According to r2SCAN+U, PaPu4O10 (No. 87) has an on-site magnetic moment m_Pa of 0.06 μ_B.

At the r2SCAN level, Ce2Pt9Al16 (No. 71) shows a density of states at the Fermi level of 0.35 per eV per atom.

According to r2SCAN, Ti5Co2 (No. 15) has a spectral position of the reflectivity minimum of 550 nm and a reflectance at the dip of 53 %.

According to r2SCAN, FrPt(SO4)2 (No. 2) has an electron effective mass m* of 8.30 mₑ.